PBEsol ΔSCF on HSE06 geometries run on monoclinic HfO2(001) on amorphous SiO2, Hf atom (bonded to 5 O at 2.07 to 2.31 Å and 1 Hf at 3.16 Å; 1.8 Å from the defect's centre; 1.6 Å into the monoclinic HfO2 from the interface) at an O vacancy (charge -1; spin moment 1 μB; 0.8 Å into the monoclinic HfO2 from the interface) in a stack (remark: atoms' shifts narrowly missed their lab check; one small model of the interface; the frozen core made Hf's shifts 21% too large in test molecules) finished: initial-state contribution to the Hf 4f core-level shift relative to the same atom without the defect = -0.46 eV, contribution of final-state screening to the hafnium 4f XPS shift compared with the same atom without the defect = -0.68 eV